Simulation summary

## low-density non-crystalline InGaZnO4 (mass density 5.53 g/cm³), O atom (bonded to 4 In; 3.87 Å from the defect) at an O vacancy (charge 0; the missing O was bonded to 1 In, 2 Ga and 1 Zn; nearest metals Zn at 1.5 Å, Ga at 1.7 Å, Ga at 2.3 Å, In at 2.4 Å and Ga at 3.7 Å)
r²SCAN results
remark: such values missed their lab check; a learned potential made the glass
NQCC C_Q for ¹⁷O: -2.81 MHz
ηQ: 0.47